{"formula": "Cd0.75Ag0.25S", "sg": "P63mc, hexagonal", "case": "random mixed crystal", "xc": "r²SCAN+rVV10", "volume [Å³/atom]": 24.4}
{"formula": "Co3Ni4", "sg": "I4/mmm", "case": "(107) surface, ending in Co3Ni4 over Co3Ni4", "xc": "r2SCAN meta-GGA", "moment within spheres of topmost atoms (Ni) [μB]": 0.81, "moment within spheres of topmost atoms (Co) [μB]": 2.03}
{"formula": "wurtzite-stannite copper cadmium germanium selenide", "case": "Co dopant on a Cu site, at the allowed chemical potentials that minimize its formation energy", "xc": "r²SCAN with HSE06 band edges", "formation energy with Fermi level at valence band top (charge +1) [eV]": 0.07, "formation energy with Fermi level at valence band top (charge 0) [eV]": 0.82}
{"formula": "AgCuHgSiSe4 (001) surface", "sg": "I-4, tetragonal", "case": "top layer Cu (out of AgCu), then 2 Se, from the bulk band edges", "xc": "HSE06 hybrid DFT", "ionization energy [eV]": 5.48}